ZrNbZn2 (010) surface in Amm2, No. 38, 9.5 Å thick layer by optB88-vdW => WF 3.2 eV
Sn3SSe5, Bi-on-Se substitution (site 3 of 5) in a sheet, substitution level 1/15 by r2SCAN (remark: doubtful) => WF 5.3 eV
dicobalt boride in I4/mcm, No. 140 by LDA => net spin moment 0.7 μB/atom [measured: saturation moment per atom = 0.507 μB (Al2Cu type, bulk magnetic measurements)]
CdZnS2 (11-20) surface in R3m, No. 160, 7.9 Å thick layer by HSE06@PBE => E_vac − E_VBM 6.8 eV
CoNiSi4 in R-3m, No. 166, neutral Co vacancy, supercell of 24 atoms by PBE => D(E) averaged from about 0.4 eV below to about 0.4 eV above EF 0.269 states/eV per atom
Sb3AsTa4O16 in P2, No. 3 by PBE (remark: doubtful) => hole effective mass mh* harmonically averaged over directions 2.862 mₑ
SnGeTeSe, sheet by PBE+rVV10L (remark: doubtful: it includes the strain energy of another functional's geometry) => mixing energy relative to isostructural SnGeSe2 and SnGeTe2 sheets 13.22 meV/atom
PtNiCuAl2 in P3m1, No. 156, neutral Pt vacancy, 30-atom simulation cell, with respect to the elemental phases by SevenNet-l3i5 (machine-learned potential) => formation enthalpy 2.1 eV
TaWS4 in P-6m2 by vdW-DF-C09 => D(E) averaged from about 0.4 eV below to about 0.4 eV above EF 0.329 states/eV per atom
PtSiS in P213, neutral Si vacancy, 24-atom cell by PBE => computed largest energy gap near the Fermi level 0.608 eV, computed ε(lowest unoccupied) − ε(highest occupied) 0.440 eV
MgZnO2 in P3m1, No. 156 by PBEsol => cell parameter a 3.261 Å, c-axis length 10.28 Å
magnesium peroxide (11-20) surface in R-3m, No. 166, 4.8 Å thick layer by HSE06@PBE => conduction band minimum below the vacuum level 1.9 eV
SnSiGeO6 in P1, No. 1 by PBEsol (remark: doubtful) => hole effective mass mh* harmonically averaged over directions 3.988 mₑ
barium orthotitanate (001) surface in I4/mmm, No. 139, 6.7 Å thick layer by PET-OMat-S (machine-learned potential) => surface formation energy 0.3 J/m²
scheelite-type zirconium orthosilicate (001) surface, 13.1 Å thick layer by PBE (remark: doubtful: it includes the strain energy of another functional's geometry) => surface formation energy 0.8 J/m²
thortveitite-type indium germanate (110) surface in C2/m, No. 12, 5.3 Å thick layer by HSE06@PBE => E_vac − E_VBM 8.8 eV